{"compound": "low-density non-crystalline InGaZnO4 (mass density 5.53 g/cm³)", "system": "Ga atom (neighbours O at 1.80, 1.81, 1.83 and 1.93 Å; nearest metal Ga at 2.85 Å; 1.8 Å from the defect) at an O vacancy (charge +2; the missing O was bonded to 2 Ga and 1 Zn; nearest metals Ga at 1.8 Å, Zn at 2.0 Å, Ga at 2.1 Å, Ga at 3.3 Å and Ga at 3.7 Å)", "method": "DFT-r2SCAN", "remark": "such values missed their lab check; a learned potential made the glass", "C_Q (e²qQ/h) of ⁷¹Ga [MHz]": 23.2, "ηQ": 0.56}